Calculated properties

| Crystal | Symmetry | System | Functional | Remark | Result |
|---|---|---|---|---|---|
| Au₂(SeO₃)₂(SeO₄) | Cmc2₁, orthorhombic | (010) facet, terminated by Au₂Se₂O₄ over Se, from the bulk band edges | r2SCAN+rVV10 | - | electron affinity 6.11 eV |
| LaV₃O₉ | P2₁/m, monoclinic | lanthanum-on-vanadium antisite (La_V), site 2e at 0.74 0.25 0.35 | r2SCAN with HSE06 band edges | - | zero-phonon transition energy for electron capture by the q = -1 defect 2.25 eV; Franck–Condon shift for electron capture at charge -1 1.24 eV; mean phonon energy Eph for capture of an electron by the -1 charge state 29 meV; lower-bound Huang-Rhys factor for capture of an electron by the defect with charge -1 42.6; classical CC-diagram barrier to nonradiative electron trapping by a defect of charge -1 0.21 eV; luminescence peak if a centre of charge -1 captures an electron radiatively 1.01 eV |
| Cd2Si2As3P | C2 | (100) surface, ending in half a plane of As over CdSi | r2SCAN meta-GGA | - | surface energy per unit area 0.89 J/m2 |
| zinc-blende GaP | - | phosphorus-site tellurium (Te_P) | r2SCAN meta-GGA | the host may rearrange around Te_P(-1); at or just beyond a band edge in HSE06 | (+/−) CTL above the VBM 2.00 eV |
| MgCdTe₂ | I4̄2d, tetragonal | vacancy on the magnesium sublattice (V_Mg) | r2SCAN+rVV10 with HSE06 band edges | further charges may be stable | number of singly occupied orbitals in the +2 charge state 0.00; number of singly occupied orbitals in the 0 charge state 0.00; number of singly occupied orbitals in the -1 charge state 1; number of singly occupied orbitals in the -2 charge state 0.00 |
| thortveitite (Sc₂Si₂O₇) | - | silicon self-interstitial (Siᵢ) | DD-RSH-CAM | further charges may be stable | (4+/2+) CTL above the VBM 4.43 eV; (4+/2+) CTL below the CBM 4.28 eV; (2+/+) CTL above the VBM 5.57 eV; (2+/+) CTL below the CBM 3.13 eV; (+/0) CTL above the VBM 5.90 eV; (+/0) CTL below the CBM 2.81 eV |
| La₂Zn₂SbAsO₂ | P4mm, tetragonal | (102) facet, terminated by O over Zn and Sb, from the bulk band edges | r2SCAN meta-GGA | - | ionization potential (IP) 3.58 eV |
| xenotime YPO₄ | - | oxygen self-interstitial (Oᵢ) | r2SCAN with HSE06 band edges | - | (+/0) CTL above the VBM 1.07 eV; (+/0) CTL below the CBM 6.75 eV; (0/−) CTL above the VBM 3.75 eV; (0/−) CTL below the CBM 4.08 eV; (−/2−) CTL above the VBM 4.72 eV; (−/2−) CTL below the CBM 3.11 eV |
| Ag₃AuF₈ | C222, orthorhombic | (001) facet, terminated by half a plane of AgF₂ over Ag | r2SCAN meta-GGA | - | outward relaxation of surface Ag atoms relative to the slab center -0.77 Å |
| Na₂AuSb | Cmcm, orthorhombic | gold self-interstitial (Auᵢ), in the growth that favours it most | r2SCAN+rVV10 with HSE06 band edges | - | midgap formation energy 0.72 eV |
| Cu₂MgSiTe₃S | Cm, monoclinic | silicon-site phosphorus (P_Si), in the growth that favours it most | r2SCAN+rVV10 with HSE06 band edges | - | midgap formation energy 2.14 eV |
| AsSe₂ | C2/m, monoclinic | (312̄) facet, terminated by Se over Se and Se, from the bulk band edges | HSE06 hybrid DFT | - | ionization potential (IP) 5.12 eV |